V2MoPd [P4/mmm] by PBEsol → average DOS within approximately ±0.2 eV of the Fermi level 1.133 states/eV per atom, average electron speed at the Fermi level 2.867 10⁵ m/s, arithmetic mean of the Voigt and Reuss shear moduli 72.81 GPa, Hill-averaged Young's modulus 196.7 GPa, stiffness matrix element C11 328.5 GPa, stiffness matrix element C12 182.1 GPa
trigonal Ti2TaAlC2 [No. 164] by r2SCAN → heat of formation -0.87 eV/atom
tetragonal Pd9CuSn2 [No. 123], As_Sn, 1 in every 4 substituted by optPBE-vdW → average DOS within approximately ±0.4 eV of the Fermi level 0.850 states/eV per atom
Zr4AsSeS4 [Cm] by r2SCAN → crystallographic density Dx 4.903 g/cm^3, mean nearest-neighbour distance 2.584 Å, length of lattice vector a 16.10 Å, unit-cell edge length b 3.724 Å, c-axis lattice parameter 7.489 Å, lattice angle β of the conventional cell 102.5 degrees
monoclinic V2W3N5 [No. 8], neutral Vac_N (site 4 of 5), supercell of 30 atoms by r2SCAN → average outward displacement of the defect's nearest neighbors -0.020 Å, max. displacement of host atoms 0.040 Å
triclinic CuAl7 [No. 1], neutral V_Al (next to 11 Al and 1 Cu), supercell of 32 atoms by PBEsol → average DOS within approximately ±0.4 eV of the Fermi level 0.357 states/eV per atom
cubic RuSeTe(0 0 1) slab [No. 198], 9.2 Å thick film by HISS → theoretical E_gap 1.78 eV
monoclinic Eu2Zn3In [No. 8] by PET-OMat-S (machine-learned potential) → heat of formation -0.37 eV/atom
monoclinic MgZnSSe [No. 8], Cu_Zn (next to 1 S and 3 Se), 1 in every 8 substituted by AM05 (remark: doubtful: it includes the strain energy of another functional's geometry) → substitution energy E_sub 1.76 eV
hexagonal ZrRhGa(10-10) slab [No. 189], 12.5 Å thick film by r2SCAN → γ_surf 2.08 J/m2
hexagonal Mg14InBi [No. 187], Li_Mg (next to 1 Bi, 1 In and 10 Mg), 1 in every 42 substituted by AM05 (remark: doubtful) → average DOS within approximately ±0.4 eV of the Fermi level 0.419 states/eV per atom
tetragonal TiIr2In(1 1 0) slab [No. 123], 8.4 Å thick film by mBEEF (remark: doubtful: it includes the strain energy of another functional's geometry) → γ_surf 1.94 J/m2